DFT results

With r2SCAN ΔSCF, we obtain for Sb on Ga's site in InGaZnO4 (space group P2/m) (Ga and Zn ordered in rows, charge +2, atom: Ga with 4 O at 1.86 to 1.95 Å, 3.2 Å from the defect) (remark: such values missed their lab check, which had only other elements) a core-level Ga 2p binding-energy shift (relative to the perfect crystal) of 1.04 eV, an initial-state part of the Ga 2p shift (relative to the perfect crystal) of 1.06 eV and a final-state (screening) part of the Ga 2p shift (relative to the perfect crystal) of -0.02 eV.